r²SCAN run on Rh6FeB3 [Cm] finished: closest Rh–B contact distance = 2.07 Å, closest Fe–B contact distance = 2.23 Å
r²SCAN run on Y3Ir2Zn [P4/mmm] finished: closest Y–Ir contact distance = 2.94 Å, closest Y–Zn contact distance = 3.08 Å
r²SCAN run on Mg2CaSrSi2 [P-3m1] finished: closest Mg–Si contact distance = 2.69 Å, closest Ca–Mg contact distance = 3.10 Å, closest Sr–Si contact distance = 3.44 Å
r2SCAN+rVV10 run on PtKCs2O2 [Pnnm] finished: closest Pt–O contact distance = 1.94 Å, closest K–O contact distance = 2.81 Å, closest Cs–O contact distance = 2.88 Å